First-principles data

compound	case	functional	remark	O-Si bond distance [Å]	interatomic distance of the O-Mo bond (substrate to adsorbate) [Å]
α-cristobalite SiO2(101) with 4.9 single silanols per nm²	surface O atom (bonded to Si, and to Mo of the adsorbate; 0.3 Å below the adsorbate-free surface's top heavy atom) beside the adsorbed product of the step O-MoCl3(OH)* + H2O → O-MoCl2(OH)2* + HCl (earlier: MoCl5 binds at O-H and loses Cl as HCl, then H2O replaces the grafted group's Cl with OH, releasing HCl), coverage 0.61 per nm²	r2SCAN+rVV10	the product may have lower forms	1.65	1.81